DFT results

Formula & Case & Functional & Remark & Result \\
\hline
clean NiSi(010) surface (indexed in Pnma with b as the shortest axis) & C atom (bonded to H and 2 O, and to Si of the surface) of intact adsorbed HCOOH, surface concentration Γ = 0.89 nm⁻² & PBEsol ΔSCF on r2SCAN+rVV10 geometries & its lab check passed, but had no case like this; the thin slab distorts; the surface is metastable, as it has a lower form & Fermi-referenced C 1s XPS binding energy calibrated to a single measured peak 286.80 eV \\
face-centred cubic copper (111) surface beneath a thin melt-quenched tantalum layer & layer atom density 26 per nm², sample mean (N = 2), simulation cell area 89 Å² & r2SCAN + Boltzmann transport & this method missed its lab check; a learned potential made the layer; so thin a layer can crystallize, which makes the result depend on the cell & diffuse scattering fraction 1 - p (0 for specular scattering) 0.856; (ρ_film − ρ_0)·t/2 for a thick film with two identical surfaces 9.99 μΩ cm nm \\